Y on Sn's site in rutile SnO2 (P42/mnm) (charge 0, spin 1/2, about Cs symmetry, nucleus: Sn with 6 O at 1.99 to 2.15 Å, 2.15 Å from the atom with the most spin) was studied in r2SCAN on HSE06 geometries (remark: the isotropic part lacks core polarization), where its a_iso(¹¹⁹Sn) equals 121 MHz and its axial component b of the tin-119 hyperfine tensor (A∥ = A_iso + 2b) equals 4.57 MHz.